Calculated properties

DFT (PBE) run on PtNiGeSi (space group Pmn2_1, orthorhombic) finished: longest distance from Ni to its first shell of neighbours = 3.056 Å
DFT (PBEsol) run on Fe2CoNiB2 (space group Pma2, orthorhombic), +1.5% biaxial strain in the (001) plane finished: longest distance from Ni to its first shell of neighbours = 2.693 Å, strain normal to the (001) plane = -1.153 %
DFT (PBEsol) run on CoPtNi (space group Imm2, orthorhombic) finished: longest distance from Ni to its first shell of neighbours = 2.659 Å
DFT-LDA run on Ni4B3 (space group C2/c, monoclinic), -2% biaxial strain in the (001) plane finished: longest distance from Ni to its first shell of neighbours = 2.220 Å, strain normal to the (001) plane = 1.960 %
r2SCAN meta-GGA run on Ni2Cu3 (space group C2/m), -3% uniaxial strain along [100] finished: longest distance from Ni to its first shell of neighbours = 2.535 Å, mean transverse strain = 0.876 %
DFT (PBEsol) run on Co3NiSi8 (space group Pmmm, orthorhombic), +2% biaxial strain in the (001) plane finished: longest distance from Ni to its first shell of neighbours = 2.344 Å, strain normal to the (001) plane = -1.705 %
DFT (PBEsol) run on MgNiZn (space group Imma), at 12 GPa finished: longest distance from Ni to its first shell of neighbours = 2.816 Å, change in volume = -8.666 %
DFT (PBEsol) run on Ni3Sn2Sb2 (space group Cm, monoclinic), -1.6% biaxial strain in the (001) plane finished: longest distance from Ni to its first shell of neighbours = 2.818 Å, strain normal to the (001) plane = 1.633 %
DFT (PBE) run on Pt3NiGe2Si2 (space group Pm), +3.6% uniaxial strain along [010] finished: longest distance from Ni to its first shell of neighbours = 2.985 Å, mean transverse strain = -1.234 %
DFT (PBEsol) run on Zr2PtNi (space group Amm2), +1.5% biaxial strain in the (001) plane finished: longest distance from Ni to its first shell of neighbours = 2.874 Å, strain normal to the (001) plane = -1.505 %
DFT-LDA run on RuCoNiSi6 (space group Imm2, orthorhombic) finished: longest distance from Ni to its first shell of neighbours = 2.335 Å
DFT (PBE) run on NiCu4 (space group C2/m, monoclinic), -1.5% biaxial strain in the (001) plane finished: longest distance from Ni to its first shell of neighbours = 2.546 Å, strain normal to the (001) plane = 1.742 %
DFT (PBEsol) run on Fe2Ru3Ni3 (space group Pmmm, orthorhombic), -2.4% uniaxial strain along [010] finished: longest distance from Ni to its first shell of neighbours = 2.588 Å, mean transverse strain = 0.928 %
DFT (PBE) run on NiPt3Si4 (space group Pm, monoclinic), +2% biaxial strain in the (100) plane finished: longest distance from Ni to its first shell of neighbours = 2.963 Å, strain normal to the (100) plane = -1.613 %
DFT (PBEsol) run on orthorhombic nickel monosilicide (space group Pnma, orthorhombic), +1% uniaxial strain along [010] finished: longest distance from Ni to its first shell of neighbours = 2.662 Å, mean transverse strain = -0.434 %
DFT (PBEsol) run on FeMnPtNi (space group Pmmm, orthorhombic) finished: longest distance from Ni to its first shell of neighbours = 2.595 Å